First-principles data

We ran PET-MAD-S 1.6 (machine-learned potential) on ScZrIrAg in F-43m and found that its atomic volume is 18 Å³ per atom.
When a (100) slab of Mg₁₃Mn in C2/m (12.3-Å-thick slab) is calculated with PET-OMat-S (machine-learned potential) (remark: not the ground state), the γ_surf is 0.6 J/m2.
We ran LDA on the point defect Ge(S) in CuAu-type CuInS₂ (substituted fraction x = 1/16) (remark: doubtful: it includes the strain energy of another functional's geometry) and found that its substitutional energy is 2.5 eV.
We ran HSE06 on the point defect In(Ti) in cubic TiAl₃ (substituted fraction x = 1/8) (remark: doubtful: it includes the strain energy of another functional's geometry) and found that its substitutional energy is 3.2 eV.